DFT-PBEsol predicts that randomly located copper vacancy defects (V_Cu) in CuAl [C2/m, #12] (defect-to-lattice-site ratio 6.0:100, corresponding to 12% of the copper positions) has a typical distance from Cu to the nearest Cu of 2.52 Å, a typical distance from Cu to the nearest Al of 2.45 Å and a typical distance from Al to the nearest Al of 2.81 Å.